AMSET without the carriers' screening of phonons (r²SCAN's bands fitted to HSE06's, with spin-orbit coupling) predicts that Cd1 Te3 [No. 15] (temperature: 600, bands: hse06, carriers: holes, doping: 19) has an AMSET-predicted Seebeck coefficient α at n_h = 10¹⁹ cm⁻³ and T = 600 K of 318 μV/K, a p-type PF_max (AMSET, 600 K) of 14.9 μW/(cm K²), a maximum p-type power factor along the best axis at 600 K from AMSET of 16.2 μW/(cm K²), a thermoelectric power factor (PF) anisotropy ratio, best/worst axis, with hole doping optimized for the best axis (AMSET, T = 600 K) of 1.2 and a p-type zT_max at 600 K for an assumed κ_lat of 0.66.
r2SCAN meta-GGA predicts that Sn1 Te3 Zr1 [No. 70] has a rigidity modulus of 17 GPa and a Young's modulus of 42 GPa.
r2SCAN meta-GGA predicts that Ca2 Ge2 Mg1 [No. 127] has a largest site-resolved magnetic moment of 0.04 μB, a saturation magnetic polarisation J_s of 0.04 T and a Fermi-level spin polarization magnitude of 23 %.
DD-r²SCANH with spin-orbit coupling gives Na1 P1 Zn1 [No. 129] a difference between the lowest direct and fundamental band gaps (E_dir − E_g) in DD-r2SCANH of 0.00 eV.
AMSET without the carriers' screening of phonons (r²SCAN's bands fitted to HSE06's, with spin-orbit coupling) predicts that Ag1 Au2 Nb1 Te4 [No. 111] (temperature: 900, bands: hse06, carriers: electrons, doping: 19) has an AMSET thermopower at n = 10¹⁹ cm⁻³ and T = 900 K of -560 μV/K, a maximum n-type power factor at 900 K (AMSET) of 11.1 μW/(cm K²), a maximum n-type power factor along the best axis at 900 K (AMSET) of 12.1 μW/(cm K²), a ratio of the maximum n-type power factor along the best axis to the worst-axis power factor at the same carrier concentration (AMSET, 900 K) of 1.2 and a ZT at optimal n-type doping (T = 900 K, assumed κ_L) of 0.74.
HSE06 hybrid DFT gives Cd1 O6 Sn2 Sr1 [No. 2] a V/N of 13.8 Å3/atom.
r2SCAN meta-GGA predicts that aluminum orthoarsenate (AlAsO4) [No. 65] has a mass per unit volume of 5.13 g/cm3, an energy relative to the most stable decomposition products of 11 meV/atom and a cohesion energy of 5.14 eV/atom. Experimentally, AlAsO4 (P3121) has a density of 3.25 g/cm³.
r2SCAN meta-GGA gives Li5 Sn2 [No. 166] a ratio of the second-largest to the largest principal plasma energy of 1, a planar-surface α_s of 54 %, a light transmittance τ_v of a layer of thickness 10 nm under daylight illumination of 34 %, a localised surface plasmon Q factor (−ε_1/ε_2) for 800 nm light of 0.00, a 800 nm reflectivity of 39 % and an absolute reflectance anisotropy between polarizations at 800 nm of 14 points.
r2SCAN meta-GGA gives a neutral Se vacancy in Li2SnSe2Cl2 [R-3m] a change in total cell magnetization due to one vacancy of 0.00 μB.
r2SCAN meta-GGA gives Li3Mn3Sn2 [P4mm] a rigidity modulus of 27 GPa and a Young's modulus of 67 GPa.
r²SCAN, with independent particles predicts that CaAl2Si2 [P-3m1] has a film k at 193 nm of 2.32, a thin-film refractive index (n) at λ = 193 nm of 0.66 and a thickness for OD 3 at 193 nm of 50 nm.
r2SCAN meta-GGA gives GaAlO3 [Cc] a V/N of 13.8 Å3/atom.
r2SCAN meta-GGA gives F1 Mo4 O7 [No. 1] a largest site-resolved magnetic moment of 0.41 μB, a saturation magnetic polarisation J_s of 0.00 T, a Fermi-level spin polarization magnitude of 0.00 % and an energy gain of the FM state over the most stable alternative spin configuration of -6 meV per magnetic atom.
r²SCAN+D4 predicts that a (0001) slab of Bi2 Ge1 Se4 [No. 166] has a surface energy γ of 0.12 J m⁻².
the Boltzmann equation for a metal (r²SCAN, scaled by Ziman's formula, with PBEsol's spin-orbit correction) predicts that HfAu2 [P6222] (spin-orbit: if heavy) has a phonon contribution to the resistivity at 77 K from Ziman's formula with the r2SCAN functional and any spin-orbit coupling (SOC) correction of 4.36 μΩ cm.
r²SCAN+rVV10 predicts that Cd1 Cs2 Se4 Si1 [No. 15] has a mass per unit volume of 4.52 g/cm3, an energy relative to the most stable decomposition products of 3 meV/atom and a cohesion energy of 3.38 eV/atom.
r2SCAN meta-GGA predicts that a (001) slab of Nb4 Si3 W1 [No. 140] has a surface energy γ of 2.42 J m⁻².
anisotropic Eliashberg theory in r²SCAN gives Pt2 Sc1 Si1 [No. 63] a Tc within anisotropic Migdal-Eliashberg theory at the r2SCAN level of 0.2 K.
rev-vdW-DF2 predicts that H3 Pd4 [No. 166] has a mass per unit volume of 10.54 g/cm3, an energy relative to the most stable decomposition products of 17 meV/atom and a Fermi-level density of states of 0.26 per eV per atom.
r2SCAN meta-GGA gives a (001) slab of La1 N8 Sr3 Ti4 [No. 25] a surface energy γ of 0.83 J m⁻².
r²SCAN+rVV10 gives perovskite-type YRh3B [No. 221] a heat of formation of -0.82 eV/atom.
r2SCAN meta-GGA gives N2 Sc1 Ti1 [No. 166] a mass per unit volume of 4.87 g/cm3, an energy relative to the most stable decomposition products of -1 meV/atom and a cohesion energy of 6.64 eV/atom.
phonons alone in r²SCAN, at 300 K predicts that Al2 C3 Ti1 V4 [No. 166] has an electronic mean free path ℓ at room temperature calculated with r²SCAN of 8.3 nm.
r2SCAN meta-GGA predicts that a (112) slab of indium monobismuthide (InBi) [No. 123] has a surface energy γ of 0.15 J m⁻².
r2SCAN meta-GGA predicts that B8 Ta3 V1 [No. 69] has a V/N of 8.9 Å3/atom.
r²SCAN+U predicts that lithium nickel dioxide (LiNiO2) [No. 12] (temperature: 300) has a relative weight of four-phonon processes in the scattering of heat-conducting phonons at room temperature (r2SCAN+U Boltzmann transport) of 11.5 %, a thermal-conductivity-weighted median phonon mean free path Λ_50 at room temperature (Boltzmann transport, r2SCAN with Hubbard U) of 13.6 nm and an increase in κ_L for isotopically pure versus natural material at room temperature in r2SCAN+U of 2.9 %.
r²SCAN+U gives Cd1 Mn7 O12 [No. 204] a net magnetization of 1.35 Bohr magnetons per atom.
r²SCAN with the gap of HSE06, with independent particles predicts that SiSeS [P3221] has a film k at 193 nm of 1.12 and a thin-film refractive index (n) at λ = 193 nm of 2.28.
BEEF-vdW gives Li1 Pt1 Sc1 [No. 63] a heat of formation of -0.84 eV/atom.
HSE06 hybrid DFT gives Be3 Ge1 P2 Te2 [No. 115] a theoretical band gap of 1.47 eV.
r²SCAN+rVV10 gives Co1 Ga3 O24 W4 Y4 [No. 1] a heat of formation of -2.76 eV/atom.
Boltzmann equation in PET-MAD, on a structure that the potential relaxed and DFT didn't predicts that NaTaO2 [P63/mmc] (temperature: 300) has a κ_C/(κ_P + κ_C) at room temperature (phonon BTE, ML potential) of 0.26 %, a MLIP-BTE ratio of four-phonon to total scattering for heat-conducting modes at room temperature of 7.5 %, a cutoff MFP giving half of the total lattice thermal conductivity at room temperature by the BTE with a machine-learned force field of 67.2 nm, a BTE-calculated a-axis lattice thermal conductivity κ_L at room temperature using a machine learning potential (MLP) of 63.05 W/(m·K), a lattice thermal conductivity along the b axis at room temperature from the Boltzmann transport equation with a machine-learning potential of 63.05 W/(m·K) and a c-axis lattice thermal conductivity at room temperature from the Boltzmann transport equation with a machine-learned potential of 8.79 W/(m·K).